Simulation summary

r2SCAN+U predicts that CrSrP2O7 (P21/c) has an isochoric specific heat at 298 K of 0.580 J/(g K).

r²SCAN predicts that BeZnSi2As4 (I-4) has an isochoric specific heat at 298 K of 0.399 J/(g K).

r2SCAN+rVV10 gives SrHPO3·H2O (P21/c) an isochoric specific heat at 298 K of 0.673 J/(g K).

r²SCAN gives BeGeN2 (Pna21) an isochoric specific heat at 298 K of 0.528 J/(g K).

r²SCAN predicts that PbTiO3 (P21/m) has an isochoric specific heat at 298 K of 0.326 J/(g K).

r²SCAN gives LiTbO2 (Pnma) an isochoric specific heat at 298 K of 0.398 J/(g K).

r²SCAN predicts that Al3GaO6 (P-1) has an isochoric specific heat at 298 K of 0.663 J/(g K).

r²SCAN predicts that ZnCaGeO4 (Cmcm) has an isochoric specific heat at 298 K of 0.550 J/(g K).